CsRbO [R3m], (11-20) surface, 8.2 Å film / HSE06 / electron affinity: 1.05 eV
Sr5Ge2Sb [Fmmm, no. 69], neutral strontium vacancy (9-fold site), supercell size: 32 atoms, reference: pure elements / r2SCAN / formation energy: 1.70 eV
LiF2H [R-3m, no. 166], (10-10)-oriented surface, film thickness 4.3 Å / TM / ionization potential: 7.38 eV
HfTi4C2N3 [R3m], Zr substituting for Ti (site 3 of 4), 1 in 16 / MACE-MPA-0 (machine-learned potential) / substitution energy: 0.33 eV
zincblende beryllium polonide / PBEsol / computed band gap: 1.46 eV
NbVMoAl [Ama2, no. 40] / PBEsol / density of states within about 0.4 eV of the Fermi level: 1.129 states/eV per atom / energy of mixing from V2MoAl and Nb2MoAl in the Ama2 structure: 38.83 meV/atom
Mg2YGa4 [C2/c, no. 15], (001)-oriented surface, film thickness 8.7 Å / HSE06 / computed band gap: 0.00 eV
Pt3Ni4 [R-3m, no. 166] / r2SCAN / density of states within about 0.2 eV of the Fermi level: 0.788 states/eV per atom / spin polarisation near the Fermi level: -37.14 % / largest spin moment on one atom: 0.996 μB